Computed values

crystal & system & method & remark & charge state with the lowest formation energy at every Fermi level in the Si$_{0.75}$Ge$_{0.25}$ gap [e] \\
\hline
SiO$_2$ layer on Si$_{0.75}$Ge$_{0.25}$(110) strained to match silicon in-plane & Si dangling bond (backed by three Si, a centre of the Pb family) with added OH near the interface, 0.8 angstroms inside the Si$_{0.75}$Ge$_{0.25}$ from interface 2 & HISS & one site in one model; shallow levels aren't counted; a lower structure may be missing & 0.00 \\